Calculations on MgLiCuSnSe4 (space group I-4) with rSCAN (remark: doubtful: it includes the strain energy of another functional's geometry) yield an energy of mixing ΔE_mix (reference states: MgCu2SnSe4 and MgLi2SnSe4, both in space group I-4) of 7.835 meV per atom.